First-principles data

formula	space group	theory	distance between the Fermi level and the nearest Weyl or Dirac point by HSE06 [eV]	least gap on a sphere around the nearest Weyl or Dirac point by HSE06 [eV]	log10 of the conduction electrons per cm³ at 300 K by HSE06
Pt₂Ge₃	P4̄c2	HSE06 with spin-orbit coupling	0.08	0.019	21.31